Computed values

Formula; Case; Functional; Remark; Result
hydroxylated monoclinic ZrO₂(1̄11) surface (4.5 bridging OH/nm²); "Br atom (bonded to Hf; one of 2 alike) of intact adsorbed HfBr4, adsorption density 0.75 nm⁻²"; r²SCAN ΔSCF on r²SCAN+rVV10 geometries; "its lab check passed, but had no case like this; a bond of the surface opens"; Br 3d5/2 core ionization energy (relative to the vacuum level of the surface with no adsorbate, calibrated using one experimental peak) 73.16 eV
non-crystalline SiO₂ carrying 4.1 OH per nm² of surface; "Br atom (in Br2Sn; bonded to Sn; one of 2 alike) of the adsorbed product of the step O-H* + O-SnBr3* → (O)2SnBr2* + HBr (earlier: SnBr4 binds at O-H and loses Br as HBr), adsorption density 0.69 nm⁻²"; r²SCAN ΔSCF on r²SCAN+rVV10 geometries; "its lab check passed, but had no case like this; one small patch, and a learned potential made the glass; the surface is metastable, as it has a lower form; the product may have lower forms"; Br 3d5/2 core ionization energy (relative to the vacuum level of the surface with no adsorbate, calibrated using one experimental peak) 76.25 eV
bare Rh(111); Br atom (bonded to Si) of intact adsorbed SiBr4, coverage 1.01 per nm²; PBEsol ΔSCF on r²SCAN+rVV10 geometries; "its lab check passed, but had no case like this; at best metastable, as a reacted form is lower; a charge-transfer final state, so the main line may lie higher"; Br 3d5/2 BE (vs. E_F, one-point calibration to experiment) 70.12 eV
hydroxyl-covered monoclinic HfO₂(1̄11) with OH densities of 2.3 nm⁻² (terminal) and 2.3 nm⁻² (bridging); "Br atom (in Br2HHfO; bonded to Hf) of the adsorbed product of the step O-HfBr3* + H2O → O-HfBr2(OH)* + HBr (earlier: HfBr4 binds at O-H and loses Br as HBr), adsorption density 0.76 nm⁻²"; PBEsol ΔSCF on r²SCAN+rVV10 geometries; "its lab check passed, but had no case like this; the product may have lower forms"; Br 3d5/2 core ionization energy (relative to the vacuum level of the surface with no adsorbate, calibrated using one experimental peak) 74.07 eV
Ir(111), with a quarter layer of O in fcc hollows (2×2); "Br atom (bonded to 3 Ir of the surface; Br-surface Ir 2.54 to 2.80 Å) of reacted SiBr4 (split into Br2Si (on Ir and O) and 2 × Br (on Ir)), coverage 0.98 per nm²"; PBEsol ΔSCF on r²SCAN+rVV10 geometries; "its lab check passed, but had no case like this; other products may be lower"; Br 3d5/2 BE (vs. E_F, one-point calibration to experiment) 68.64 eV